Relaxed structures from a DFT study of Co(acac)2 adsorbed on Co/Si-terminated CoSi(100) precovered with 1.9 acac per nm²

They can include metastable forms and reference structures, such as a clean host or a free molecule. Learned potentials proposed many of the starting structures, and made any amorphous part.

A slab (C25Co65H35O10Si64), relaxed in rev-vdW-DF2 with the first 64 atoms held:
199
Lattice="12.4992 0 0 0 12.4992 0 0 0 30" pbc="T T F"
Co 0 2.219 6
Co 6.25 2.219 6
Co 3.125 5.344 6
Co 9.374 5.344 6
Co 0 8.469 6
Co 6.25 8.469 6
Co 3.125 11.594 6
Co 9.374 11.594 6
Si 0.983 0 6.055
Si 7.232 0 6.055
Si 4.107 3.125 6.055
Si 10.357 3.125 6.055
Si 0.983 6.25 6.055
Si 7.232 6.25 6.055
Si 4.107 9.374 6.055
Si 10.357 9.374 6.055
Si 4.687 0.58 6.874
Si 10.937 0.58 6.874
Co 2.468 1.562 6.929
Co 8.718 1.562 6.929
Si 1.562 3.704 6.874
Si 7.812 3.704 6.874
Co 5.593 4.687 6.929
Co 11.842 4.687 6.929
Si 4.687 6.829 6.874
Si 10.937 6.829 6.874
Co 2.468 7.812 6.929
Co 8.718 7.812 6.929
Si 1.562 9.954 6.874
Si 7.812 9.954 6.874
Co 5.593 10.937 6.929
Co 11.842 10.937 6.929
Co 4.687 2.468 8.21
Co 10.937 2.468 8.21
Co 1.562 5.593 8.21
Co 7.812 5.593 8.21
Co 4.687 8.718 8.21
Co 10.937 8.718 8.21
Co 1.562 11.842 8.21
Co 7.812 11.842 8.21
Si 0.58 1.562 8.264
Si 6.829 1.562 8.264
Si 3.704 4.687 8.264
Si 9.954 4.687 8.264
Si 0.58 7.812 8.264
Si 6.829 7.812 8.264
Si 3.704 10.937 8.264
Si 9.954 10.937 8.264
Co 5.344 0 9.139
Co 11.594 0 9.139
Si 3.125 0.983 9.084
Si 9.374 0.983 9.084
Co 2.219 3.125 9.139
Co 8.469 3.125 9.139
Si 0 4.107 9.084
Si 6.25 4.107 9.084
Co 5.344 6.25 9.139
Co 11.594 6.25 9.139
Si 3.125 7.232 9.084
Si 9.374 7.232 9.084
Co 2.219 9.374 9.139
Co 8.469 9.374 9.139
Si 0 10.357 9.084
Si 6.25 10.357 9.084
Co 0.025 2.23 10.428
Co 6.266 2.224 10.424
Co 9.391 5.332 10.412
Co 3.148 5.357 10.433
Co 0.025 8.47 10.421
Co 6.253 8.47 10.424
Co 3.147 11.598 10.419
Co 9.389 11.597 10.423
Si 0.988 0.002 10.478
Si 7.234 0.001 10.486
Si 4.11 3.123 10.502
Si 10.367 3.124 10.477
Si 7.22 6.234 10.479
Si 1.004 6.255 10.49
Si 4.107 9.357 10.499
Si 10.365 9.375 10.466
Si 4.708 0.552 11.326
Si 10.957 0.569 11.321
Co 8.73 1.544 11.313
Si 1.604 3.699 11.322
Si 7.834 3.671 11.299
Co 11.852 4.697 11.316
Si 10.952 6.806 11.302
Co 8.714 7.78 11.262
Si 1.588 9.926 11.307
Si 7.824 9.938 11.285
Co 5.607 10.915 11.333
Co 11.842 10.921 11.335
Co 2.475 1.538 11.353
Co 5.585 4.667 11.382
Si 4.696 6.795 11.364
Co 2.486 7.794 11.373
Co 10.957 8.7 12.549
Co 4.714 2.436 12.595
Co 10.977 2.496 12.592
Co 1.621 5.622 12.611
Co 7.839 5.561 12.559
Co 4.714 8.694 12.625
Co 1.582 11.824 12.559
Co 7.862 11.846 12.602
Si 0.593 1.503 12.819
Si 9.959 4.645 12.824
Si 0.582 7.777 12.798
Si 6.843 7.752 12.817
Si 3.701 10.91 12.783
Si 9.967 10.896 12.797
Si 6.841 1.51 12.855
Si 3.721 4.683 12.893
Si 9.45 0.944 13.444
Si 0.07 4.052 13.391
Si 9.418 7.165 13.369
Co 8.469 9.286 13.389
Si 6.365 10.228 13.43
Co 2.187 3.033 13.49
Co 8.491 3.029 13.469
Si 6.368 3.942 13.506
Co 11.545 6.135 13.543
Co 2.224 9.309 13.491
Si 0.066 10.268 13.475
Co 5.375 12.333 13.51
Co 11.57 12.435 13.485
Si 3.213 0.892 13.565
Co 5.39 6.147 13.618
Si 3.271 7.215 13.735
H 1.095 6.229 14.893
O 6.18 3.993 15.257
O 2.188 2.91 15.424
C 5.369 5.168 15.435
O 2.165 9.772 15.412
C 12.289 9.972 15.418
O 5.237 12.302 15.44
C 3.024 0.691 15.531
O 11.284 6.295 15.504
H 8.059 8.572 15.507
H 11.954 8.92 15.498
O 11.29 12.111 15.499
C 6.027 6.432 15.611
O 3.185 7.249 15.562
H 2.171 12.483 15.644
Co 8.02 3.811 15.798
O 8.303 5.678 15.839
H 3.252 4.753 15.909
C 1.026 6.53 15.942
C 7.41 6.584 15.926
C 11.293 10.934 15.937
H 12.244 2.122 15.992
H 5.39 7.228 16.002
C 4.236 0.051 16.143
C 1.13 10.071 16.05
C 2.57 1.978 16.159
O 9.803 3.707 16.191
C 4.241 4.795 16.373
C 12.187 6.472 16.384
C 2.192 7.081 16.409
C 7.874 7.921 16.406
O 7.536 2.165 16.452
H 9.248 10.665 16.453
H 12.25 3.764 16.679
C 10.369 2.715 16.772
C 11.864 2.746 16.821
H 4.482 3.793 16.752
H 8.822 7.822 16.948
C 10.238 10.516 16.916
H 7.115 8.435 17.014
H 7.114 12.142 17.095
C 8.319 1.413 17.155
H 4.211 5.482 17.229
H 10.344 9.466 17.212
C 9.684 1.623 17.319
C 1.221 10.556 17.469
H 0.944 11.625 17.51
C 2.528 2.2 17.646
C 4.301 12.136 17.589
H 4.751 11.134 17.654
C 7.645 0.257 17.837
H 12.233 2.324 17.766
C 11.714 6.619 17.808
C 2.494 7.503 17.818
H 3.256 8.294 17.815
H 10.277 11.155 17.812
H 10.265 0.882 17.867
H 2.094 3.185 17.855
H 10.694 6.22 17.881
H 2.227 10.418 17.872
H 4.957 0.325 18.142
H 1.934 1.42 18.149
H 3.542 2.16 18.073
H 11.697 7.682 18.107
H 0.492 10.024 18.1
H 3.323 12.141 18.075
H 1.599 7.847 18.349
H 2.9 6.647 18.382
H 8.357 12.138 18.395
H 12.375 6.09 18.511
H 6.904 0.649 18.55

A slab (C25Co65H35O10Si64, net moment 0.9 μB), relaxed in rev-vdW-DF2 with the first 64 atoms held:
199
Lattice="12.4992 0 0 0 12.4992 0 0 0 30" pbc="T T F"
Co 0 2.219 6
Co 6.25 2.219 6
Co 3.125 5.344 6
Co 9.374 5.344 6
Co 0 8.469 6
Co 6.25 8.469 6
Co 3.125 11.594 6
Co 9.374 11.594 6
Si 0.983 0 6.055
Si 7.232 0 6.055
Si 4.107 3.125 6.055
Si 10.357 3.125 6.055
Si 0.983 6.25 6.055
Si 7.232 6.25 6.055
Si 4.107 9.374 6.055
Si 10.357 9.374 6.055
Si 4.687 0.58 6.874
Si 10.937 0.58 6.874
Co 2.468 1.562 6.929
Co 8.718 1.562 6.929
Si 1.562 3.704 6.874
Si 7.812 3.704 6.874
Co 5.593 4.687 6.929
Co 11.842 4.687 6.929
Si 4.687 6.829 6.874
Si 10.937 6.829 6.874
Co 2.468 7.812 6.929
Co 8.718 7.812 6.929
Si 1.562 9.954 6.874
Si 7.812 9.954 6.874
Co 5.593 10.937 6.929
Co 11.842 10.937 6.929
Co 4.687 2.468 8.21
Co 10.937 2.468 8.21
Co 1.562 5.593 8.21
Co 7.812 5.593 8.21
Co 4.687 8.718 8.21
Co 10.937 8.718 8.21
Co 1.562 11.842 8.21
Co 7.812 11.842 8.21
Si 0.58 1.562 8.264
Si 6.829 1.562 8.264
Si 3.704 4.687 8.264
Si 9.954 4.687 8.264
Si 0.58 7.812 8.264
Si 6.829 7.812 8.264
Si 3.704 10.937 8.264
Si 9.954 10.937 8.264
Co 5.344 0 9.139
Co 11.594 0 9.139
Si 3.125 0.983 9.084
Si 9.374 0.983 9.084
Co 2.219 3.125 9.139
Co 8.469 3.125 9.139
Si 0 4.107 9.084
Si 6.25 4.107 9.084
Co 5.344 6.25 9.139
Co 11.594 6.25 9.139
Si 3.125 7.232 9.084
Si 9.374 7.232 9.084
Co 2.219 9.374 9.139
Co 8.469 9.374 9.139
Si 0 10.357 9.084
Si 6.25 10.357 9.084
Co 0.007 2.22 10.412
Co 6.266 2.215 10.425
Co 9.387 5.346 10.414
Co 3.14 5.36 10.42
Co 0.019 8.463 10.421
Co 6.239 8.458 10.436
Co 3.146 11.608 10.409
Co 9.395 11.614 10.42
Si 0.991 0.017 10.461
Si 4.104 3.123 10.499
Si 10.347 3.119 10.505
Si 7.228 6.24 10.491
Si 0.983 6.252 10.492
Si 4.099 9.34 10.548
Si 10.362 9.374 10.483
Si 7.236 12.498 10.503
Si 4.71 0.579 11.275
Si 10.952 0.566 11.298
Si 1.563 3.681 11.309
Si 7.818 3.683 11.319
Co 5.597 4.644 11.299
Co 11.834 4.654 11.304
Si 4.696 6.827 11.304
Si 10.949 6.823 11.281
Co 8.726 7.793 11.306
Si 1.574 9.946 11.292
Si 7.835 9.932 11.299
Co 11.851 10.908 11.286
Co 8.735 1.546 11.4
Co 2.493 1.557 11.364
Co 2.488 7.789 11.392
Co 5.613 10.848 11.366
Co 1.599 11.882 12.521
Co 4.727 2.5 12.623
Co 10.97 2.464 12.619
Co 1.56 5.547 12.559
Co 7.841 5.573 12.578
Co 11.005 8.753 12.595
Co 7.874 11.823 12.574
Si 3.687 11.014 12.725
Si 0.589 1.571 12.756
Si 6.85 1.575 12.813
Si 6.873 7.786 12.841
Co 4.7 8.68 12.83
Si 3.701 4.622 12.877
Si 9.975 4.636 12.86
Si 0.618 7.811 12.857
Si 9.997 10.938 12.857
Co 5.349 6.165 13.335
Co 5.389 12.461 13.293
Co 11.575 6.219 13.353
Si 9.478 7.151 13.41
Co 8.52 9.285 13.434
Si 0.124 10.335 13.425
Co 11.661 12.429 13.38
Co 2.144 3.031 13.525
Co 8.426 3.054 13.536
Si 3.183 6.989 13.528
Co 2.235 9.391 13.475
Si 6.416 10.306 13.533
Si 3.322 0.906 13.596
Si 9.564 0.871 13.625
Si 0.031 4.068 13.562
Si 6.294 4.061 13.576
C 4.776 9.132 14.947
O 5.627 10.287 15.056
O 2.827 0.926 15.243
C 1.806 1.896 15.209
O 2.708 7.154 15.173
C 3.363 9.482 15.24
H 0.286 0.345 15.283
O 9.116 0.938 15.288
C 8.104 1.92 15.285
H 8.87 9.022 15.312
H 6.549 0.412 15.4
O 0.028 4.275 15.418
O 6.361 4.31 15.388
C 2.347 8.5 15.365
C 2.189 3.262 15.579
C 8.522 3.272 15.611
H 6.461 7.946 15.589
H 8.045 6.394 15.713
H 3.197 10.47 15.688
C 0.546 1.294 15.801
H 12.174 1.958 15.788
C 7.621 4.336 15.82
H 4.903 7.083 15.765
C 5.399 8.06 15.839
H 8.619 10.794 15.774
C 6.848 1.348 15.905
H 6.001 2.042 15.91
H 3.186 3.39 16.015
H 9.549 3.421 15.954
C 1.196 4.194 15.997
H 0.301 8.114 15.965
C 8.714 9.77 16.15
C 1.189 8.669 16.308
H 0.922 9.73 16.416
C 8.04 5.595 16.482
H 7.771 9.475 16.631
H 0.787 1.019 16.842
H 7.104 1.079 16.946
H 9.032 5.555 16.944
H 5.33 8.4 16.892
H 2.425 5.603 17.001
C 1.449 5.112 17.139
C 9.857 9.633 17.112
H 10.274 11.737 17.062
H 0.664 5.873 17.213
H 7.285 5.897 17.228
H 1.465 8.282 17.306
C 10.545 10.784 17.518
O 10.088 8.44 17.551
H 10.98 3.694 17.694
H 1.494 4.537 18.079
H 11.743 0.409 18.532
C 11.507 10.756 18.532
O 10.775 6.225 18.571
H 9.531 3.899 18.695
C 10.63 3.869 18.725
H 0.752 11.975 18.79
Co 11.302 7.973 18.858
C 12.173 12.019 19.008
O 11.884 9.688 19.145
C 11.18 5.182 19.215
H 10.95 3.031 19.356
H 12.068 12.097 20.1
O 12.48 7.55 20.204
C 12.096 5.209 20.272
C 0.21 6.389 20.709
H 12.359 4.271 20.758
H 2.177 6.773 21.46
C 1.219 6.373 21.825
H 1.376 5.364 22.223
H 0.882 7.036 22.635

A slab (C25Co65H35O10Si64), relaxed in rev-vdW-DF2 with the first 64 atoms held:
199
Lattice="12.4992 0 0 0 12.4992 0 0 0 30" pbc="T T F"
Co 0 2.219 6
Co 6.25 2.219 6
Co 3.125 5.344 6
Co 9.374 5.344 6
Co 0 8.469 6
Co 6.25 8.469 6
Co 3.125 11.594 6
Co 9.374 11.594 6
Si 0.983 0 6.055
Si 7.232 0 6.055
Si 4.107 3.125 6.055
Si 10.357 3.125 6.055
Si 0.983 6.25 6.055
Si 7.232 6.25 6.055
Si 4.107 9.374 6.055
Si 10.357 9.374 6.055
Si 4.687 0.58 6.874
Si 10.937 0.58 6.874
Co 2.468 1.562 6.929
Co 8.718 1.562 6.929
Si 1.562 3.704 6.874
Si 7.812 3.704 6.874
Co 5.593 4.687 6.929
Co 11.842 4.687 6.929
Si 4.687 6.829 6.874
Si 10.937 6.829 6.874
Co 2.468 7.812 6.929
Co 8.718 7.812 6.929
Si 1.562 9.954 6.874
Si 7.812 9.954 6.874
Co 5.593 10.937 6.929
Co 11.842 10.937 6.929
Co 4.687 2.468 8.21
Co 10.937 2.468 8.21
Co 1.562 5.593 8.21
Co 7.812 5.593 8.21
Co 4.687 8.718 8.21
Co 10.937 8.718 8.21
Co 1.562 11.842 8.21
Co 7.812 11.842 8.21
Si 0.58 1.562 8.264
Si 6.829 1.562 8.264
Si 3.704 4.687 8.264
Si 9.954 4.687 8.264
Si 0.58 7.812 8.264
Si 6.829 7.812 8.264
Si 3.704 10.937 8.264
Si 9.954 10.937 8.264
Co 5.344 0 9.139
Co 11.594 0 9.139
Si 3.125 0.983 9.084
Si 9.374 0.983 9.084
Co 2.219 3.125 9.139
Co 8.469 3.125 9.139
Si 0 4.107 9.084
Si 6.25 4.107 9.084
Co 5.344 6.25 9.139
Co 11.594 6.25 9.139
Si 3.125 7.232 9.084
Si 9.374 7.232 9.084
Co 2.219 9.374 9.139
Co 8.469 9.374 9.139
Si 0 10.357 9.084
Si 6.25 10.357 9.084
Co 0.023 2.234 10.424
Co 6.264 2.224 10.427
Co 9.397 5.333 10.412
Co 3.151 5.355 10.435
Co 0.023 8.478 10.422
Co 6.26 8.466 10.422
Co 3.144 11.591 10.407
Co 9.383 11.6 10.42
Si 0.98 0.009 10.471
Si 7.227 0.005 10.492
Si 4.112 3.118 10.523
Si 10.366 3.128 10.478
Si 7.223 6.23 10.479
Si 1.004 6.256 10.498
Si 4.111 9.349 10.489
Si 10.361 9.383 10.473
Si 4.703 0.55 11.335
Si 10.947 0.572 11.328
Co 2.483 1.531 11.308
Co 8.72 1.541 11.322
Si 1.591 3.711 11.293
Si 7.834 3.662 11.307
Co 11.861 4.697 11.325
Si 10.957 6.809 11.303
Co 8.719 7.779 11.264
Si 1.588 9.93 11.295
Si 7.824 9.94 11.283
Co 5.599 10.919 11.326
Co 5.592 4.661 11.398
Si 4.703 6.787 11.371
Co 2.494 7.789 11.365
Co 11.822 10.94 11.361
Co 1.57 11.844 12.535
Co 4.721 2.404 12.626
Co 10.978 2.492 12.576
Co 1.644 5.628 12.627
Co 7.849 5.555 12.553
Co 4.724 8.693 12.611
Co 10.96 8.706 12.555
Co 7.844 11.846 12.606
Si 3.686 10.924 12.724
Si 0.604 1.538 12.836
Si 9.975 4.647 12.829
Si 6.845 7.748 12.812
Si 0.59 7.778 12.796
Si 9.964 10.911 12.836
Si 6.837 1.488 12.91
Si 3.755 4.701 12.928
Co 2.212 3.09 13.366
Si 0.106 4.042 13.42
Si 9.426 7.166 13.369
Co 8.457 9.286 13.381
Si 0.077 10.239 13.45
Si 6.348 10.24 13.424
Si 9.441 0.947 13.452
Co 8.518 3.025 13.477
Si 6.395 3.937 13.533
Co 11.562 6.142 13.534
Co 2.228 9.317 13.454
Si 3.12 0.92 13.58
Co 5.417 6.138 13.647
Co 5.322 12.32 13.612
Co 11.537 12.468 13.552
Si 3.302 7.249 13.762
H 1.111 6.322 14.912
O 3.128 0.552 15.262
O 6.334 3.992 15.297
C 4.508 0.264 15.424
O 2.164 9.871 15.371
C 12.344 10.345 15.37
H 4.076 10.671 15.374
C 4.91 11.376 15.432
O 11.993 0.235 15.456
C 5.443 5.109 15.467
O 11.291 6.436 15.467
H 7.768 8.709 15.474
C 11.452 11.557 15.513
O 3.204 7.354 15.577
H 3.671 3.876 15.705
O 8.374 5.788 15.673
C 6.033 6.394 15.684
H 11.85 9.403 15.671
Co 8.237 3.911 15.793
H 9.585 10.485 15.776
H 5.057 2.265 15.899
C 7.433 6.631 15.875
C 1.021 6.694 15.936
C 1.199 10.417 15.96
O 10.054 3.894 16.088
H 5.373 7.157 16.099
H 9.471 12.241 16.063
H 0.101 2.406 16.164
C 10.116 11.362 16.175
C 5.178 1.261 16.301
C 4.26 4.623 16.264
C 7.873 7.985 16.326
H 6.247 1.07 16.402
H 0.026 4.168 16.45
C 12.169 6.688 16.351
C 2.182 7.243 16.41
C 5.92 10.965 16.442
O 7.102 11.288 16.442
H 3.597 5.434 16.559
H 8.929 7.966 16.62
O 7.895 2.435 16.813
C 10.701 3.082 16.843
C 12.199 3.192 16.827
H 1.449 12.273 16.894
H 7.249 8.373 17.141
H 4.647 4.129 17.172
H 4.882 9.215 17.161
C 1.443 11.212 17.201
H 4.7 1.233 17.302
H 10.282 11.186 17.256
C 8.721 1.884 17.647
C 5.342 10.128 17.569
H 2.418 10.976 17.642
C 10.089 2.128 17.669
C 11.659 6.967 17.739
H 0.12 3.02 17.829
H 10.6 6.683 17.789
C 2.464 7.717 17.8
H 2.793 8.764 17.789
H 0.633 11.075 17.933
H 11.752 8.04 17.983
H 4.542 10.695 18.072
H 7.817 12.495 18.108
H 3.291 7.122 18.222
H 10.715 1.551 18.349
H 6.12 9.876 18.299
H 12.224 6.402 18.494
H 1.594 7.616 18.457
C 8.098 0.927 18.625
H 7.178 1.367 19.039
H 8.791 0.69 19.442

A slab (C25Co65H35O10Si64, net moment 1 μB), relaxed in rev-vdW-DF2 with the first 64 atoms held:
199
Lattice="12.4992 0 0 0 12.4992 0 0 0 30" pbc="T T F"
Co 0 2.219 6
Co 6.25 2.219 6
Co 3.125 5.344 6
Co 9.374 5.344 6
Co 0 8.469 6
Co 6.25 8.469 6
Co 3.125 11.594 6
Co 9.374 11.594 6
Si 0.983 0 6.055
Si 7.232 0 6.055
Si 4.107 3.125 6.055
Si 10.357 3.125 6.055
Si 0.983 6.25 6.055
Si 7.232 6.25 6.055
Si 4.107 9.374 6.055
Si 10.357 9.374 6.055
Si 4.687 0.58 6.874
Si 10.937 0.58 6.874
Co 2.468 1.562 6.929
Co 8.718 1.562 6.929
Si 1.562 3.704 6.874
Si 7.812 3.704 6.874
Co 5.593 4.687 6.929
Co 11.842 4.687 6.929
Si 4.687 6.829 6.874
Si 10.937 6.829 6.874
Co 2.468 7.812 6.929
Co 8.718 7.812 6.929
Si 1.562 9.954 6.874
Si 7.812 9.954 6.874
Co 5.593 10.937 6.929
Co 11.842 10.937 6.929
Co 4.687 2.468 8.21
Co 10.937 2.468 8.21
Co 1.562 5.593 8.21
Co 7.812 5.593 8.21
Co 4.687 8.718 8.21
Co 10.937 8.718 8.21
Co 1.562 11.842 8.21
Co 7.812 11.842 8.21
Si 0.58 1.562 8.264
Si 6.829 1.562 8.264
Si 3.704 4.687 8.264
Si 9.954 4.687 8.264
Si 0.58 7.812 8.264
Si 6.829 7.812 8.264
Si 3.704 10.937 8.264
Si 9.954 10.937 8.264
Co 5.344 0 9.139
Co 11.594 0 9.139
Si 3.125 0.983 9.084
Si 9.374 0.983 9.084
Co 2.219 3.125 9.139
Co 8.469 3.125 9.139
Si 0 4.107 9.084
Si 6.25 4.107 9.084
Co 5.344 6.25 9.139
Co 11.594 6.25 9.139
Si 3.125 7.232 9.084
Si 9.374 7.232 9.084
Co 2.219 9.374 9.139
Co 8.469 9.374 9.139
Si 0 10.357 9.084
Si 6.25 10.357 9.084
Co 0.008 2.222 10.412
Co 6.266 2.215 10.426
Co 9.385 5.34 10.412
Co 3.14 5.361 10.42
Co 0.017 8.465 10.423
Co 6.237 8.458 10.434
Co 3.147 11.609 10.409
Co 9.396 11.617 10.419
Si 0.993 0.017 10.461
Si 7.235 -0.001 10.505
Si 4.104 3.123 10.5
Si 10.348 3.121 10.504
Si 7.226 6.236 10.49
Si 0.982 6.253 10.492
Si 4.1 9.342 10.549
Si 10.36 9.375 10.488
Si 4.711 0.578 11.28
Si 10.957 0.568 11.297
Si 1.564 3.683 11.31
Si 7.818 3.685 11.32
Co 5.596 4.644 11.299
Co 11.833 4.658 11.305
Si 4.697 6.828 11.304
Si 10.941 6.826 11.281
Co 8.729 7.779 11.288
Si 1.578 9.944 11.295
Si 7.828 9.932 11.286
Co 11.852 10.909 11.291
Co 8.737 1.546 11.403
Co 2.494 1.557 11.366
Co 2.49 7.788 11.392
Co 5.613 10.85 11.371
Co 1.602 11.88 12.521
Co 4.724 2.501 12.626
Co 10.973 2.469 12.617
Co 1.561 5.55 12.56
Co 7.843 5.577 12.578
Co 11.003 8.757 12.605
Co 7.879 11.82 12.574
Si 3.689 11.012 12.729
Si 0.592 1.575 12.755
Si 6.847 1.582 12.806
Si 6.878 7.79 12.841
Co 4.702 8.681 12.834
Si 3.704 4.621 12.881
Si 9.974 4.644 12.864
Si 0.622 7.811 12.854
Si 10.005 10.946 12.876
Co 5.356 6.167 13.334
Co 5.389 12.464 13.302
Co 11.572 6.229 13.352
Si 9.469 7.173 13.419
Co 8.516 9.307 13.373
Si 0.131 10.336 13.426
Co 11.67 12.434 13.381
Co 2.14 3.034 13.527
Co 8.428 3.062 13.536
Si 3.19 6.985 13.527
Co 2.239 9.382 13.483
Si 6.43 10.302 13.545
Si 3.319 0.909 13.606
Si 9.57 0.874 13.606
Si 0.029 4.076 13.558
Si 6.296 4.065 13.584
C 4.784 9.135 14.953
O 5.618 10.3 15.058
O 2.793 0.92 15.246
O 9.079 0.886 15.245
C 1.777 1.893 15.208
O 2.735 7.132 15.18
C 3.366 9.469 15.247
H 0.269 0.333 15.315
H 6.511 0.374 15.335
C 8.081 1.867 15.28
O 0.015 4.29 15.416
O 6.376 4.292 15.396
C 2.358 8.475 15.36
C 8.519 3.202 15.63
C 2.166 3.259 15.578
H 6.507 8.03 15.632
H 12.125 1.964 15.713
H 8.138 6.341 15.7
H 4.993 7.07 15.728
H 3.191 10.454 15.697
C 0.501 1.312 15.789
C 7.646 4.289 15.814
C 5.43 8.073 15.844
H 8.684 10.609 15.829
C 6.811 1.297 15.868
H 5.972 2.001 15.872
H 0.315 8.06 15.929
H 9.545 3.321 15.994
H 3.158 3.377 16.029
C 1.167 4.181 16.01
C 1.187 8.629 16.29
H 0.908 9.687 16.385
C 8.098 5.543 16.469
H 7.06 1 16.901
H 0.689 1.108 16.857
H 9.084 5.439 16.939
H 5.304 8.382 16.901
H 9.096 9.244 16.907
C 8.718 10.276 16.886
H 2.362 5.587 17.058
C 1.407 5.055 17.191
H 7.352 5.865 17.214
H 0.598 5.787 17.303
H 1.458 8.244 17.291
H 7.686 10.316 17.261
H 11.318 9.924 17.572
C 9.604 11.215 17.652
C 10.951 10.901 17.886
H 1.427 11.773 18.016
O 9.043 12.304 18.047
H 6.032 3.426 18.115
H 1.484 4.436 18.1
C 11.832 11.782 18.518
Co 9.865 1.265 18.793
O 8.177 1.99 18.842
H 0.876 10.297 18.846
C 0.758 11.386 18.804
O 11.523 0.483 18.881
C 7.846 3.173 19.231
C 6.373 3.475 19.161
O 10.702 2.784 19.406
H 11.738 5.268 19.359
H 6.138 4.466 19.569
H 5.813 2.709 19.718
C 10.139 3.896 19.737
C 8.761 4.133 19.68
H 1.078 11.832 19.755
H 8.386 5.107 19.992
C 11.085 4.973 20.195
H 10.554 5.86 20.56
H 11.736 4.582 20.99
